Simulation summary

| Compound | System | Method | Remark | Electric quadrupole coupling constant C_Q of the O-17 nucleus [MHz] |
|---|---|---|---|---|
| a-InGaZnO4 (low density, 5.24 g/cc) | O atom (bonded to 1 In and 2 Zn at 1.90 to 2.01 Å), sample 6, generated by quenching, no defect introduced | r²SCAN with semicore states | such values missed their lab check; a learned potential made the glass | 5.72 |